trigonal silver fulminate (AgNCO) (R-3), at 12 GPa / HLE16 / computed direct band gap 3.994 eV
rock-salt PbTe (Fm-3m) / DSH / computed direct band gap 0.989 eV; vs experimental value: smallest direct gap = 0.32 eV (rocksalt, 300 K, direct)